crystal & symmetry & method & remark & result \\
\hline
NiPt6Cu & P4/mmm, tetragonal & r2SCAN meta-GGA & - & distance between the nearest nickel and platinum atoms 2.72 angstrom; minimum Pt–Pt interatomic distance 2.72 angstrom; distance between the nearest platinum and copper atoms 2.73 angstrom \\
CaLa2PtO6 & P2_1/c, monoclinic & r2SCAN meta-GGA & - & CBM effective mass 2.40 m₀ \\
Ca2NiGa3 & Cm, monoclinic & r2SCAN meta-GGA & - & free-carrier plasma frequency 3.80 eV; Fermi velocity vF (rms) 5.50 ×10⁵ m/s; ρλ 20.2 ×10⁻¹⁶ Ω m²; smallest principal plasma frequency 2.75 eV; largest principal plasma frequency 4.32 eV; product of resistivity and electron mean free path along the most favourable axis 15.1 ×10⁻¹⁶ Ω m² \\
9R Na & R-3m & r2SCAN meta-GGA & - & average interband ε₂ between 800 and 2500 nm 0.17 \\
HfTa5B4 & P4/m & r2SCAN meta-GGA & - & DOS at EF with SOC 0.34 per eV per atom; cohesive energy with SOC 7.50 eV per atom \\
BiI2Cl & C2/m & r2SCAN shifted to the HSE06 gap+SOC & - & theoretical E_onset − Eg 0.19 eV; direct absorption edge (α = 10 μm⁻¹) 2.42 eV; direct absorption coefficient at 589 nm 0.00 per μm; ideal solar cell efficiency η (thickness L = 0.5 μm, direct absorption) 17.8 % \\
ZnTeF6 & R-3, rhombohedral & r2SCAN meta-GGA & - & fluorine 2p occupation number per atom 5.7; fluorine 2p band centre (filled states only, valence band top at zero) -4.12 eV \\
CaMoF6 & C2/m, monoclinic & r2SCAN+U shifted to the HSE06 gap & - & refractive index at 589 nm for light polarized at 19° to a 1.46; n (E ∥ b, λ = 589 nm) 1.49; 589 nm refractive index for polarization 16° off the c-axis 1.50 \\
Mg2VN3 & Cmc21 & r2SCAN meta-GGA & - & modulus of the vanadium nuclear quadrupole coupling e²Qq/h 5.14 MHz; highest nuclear quadrupole resonance frequency of vanadium 1.05 MHz \\
Fe3Pt4Cu2 & C2/m, monoclinic & r2SCAN meta-GGA & - & Pt spin moment magnitude (with SOC) 0.33 μ_B; total spin magnetic moment with spin-orbit coupling 10.85 μB per formula unit \\
Li4TeO5 & P-1, triclinic & r2SCAN meta-GGA & - & elastic constant C11 204 GPa; elastic constant C12 21.0 GPa; elastic constant C13 35.7 GPa; elastic constant C22 174 GPa; elastic constant C23 40.5 GPa; elastic constant C33 200 GPa \\
YZr2Ru3 & P4/mmm, tetragonal & r2SCAN meta-GGA & metallic, and in good metals electrons carry most of the heat & ratio of bulk to shear moduli (K/G) 2.14; P-wave velocity VP 5.50 km s⁻¹; speed of sound (transverse waves) 2.95 km s⁻¹; mean sound speed 3.29 km s⁻¹; T_Debye 374 K; glass limit of κ_lat 0.92 W/m·K \\
Ba3Pb(SO4)4 & Pm, monoclinic & r2SCAN meta-GGA & - & convex hull distance ΔE_hull 3 meV per atom; cohesion energy 4.99 eV per atom; theoretical density 4.89 g/cm3; energy of formation including the spin-orbit interaction -2.217 eV per atom \\
Ca3MoO6 & P21/c & HSE06 hybrid DFT & - & theoretical band gap Eg 3.8 eV \\
tetragonal spinel manganese orthotitanate & - & r2SCAN+U & - & EFG Vzz (Ti) -0.70 ×10²¹ V/m²; Ti quadrupolar asymmetry parameter ηQ 0.34; modulus of the titanium nuclear quadrupole coupling e²Qq/h 4.15 MHz; highest nuclear quadrupole resonance frequency of titanium 0.879 MHz \\
KPuTiO5 & C2/c, monoclinic & r2SCAN meta-GGA & - & Js 0.27 T \\